First-principles data

optB88-vdW//rev-vdW-DF2 gives the reaction Ru(EtCp)2* → Ru(cyclo[C(CHCH3)CHCHCHCH])(EtCp)* + H* on Ru(0001) precovered with 3.8 NH per nm² (supercell area of 1.59 nm²) (remark: the same calculation in rev-vdW-DF2 missed its lab check on clean surfaces' barriers; any barrier to entering the layer is left out) an energy of the transition state relative to the gas-phase reactant of -0.27 eV. optB88-vdW//rev-vdW-DF2 gives the reaction HCOOH* → HCO* + OH* on Mo(110) precovered with 10.7 F per nm² (1.12 nm² cell) (remark: the same calculation in rev-vdW-DF2 missed its lab check on clean surfaces' barriers; the layer has a lower arrangement that the search missed; the barrier may be too high, as the path starts above the reactants' lowest state; the layer rearranges into a higher form than its reference, and a lower one may exist; any barrier to entering the layer is left out) an energy of the transition state relative to the gas-phase reactant of -0.92 eV.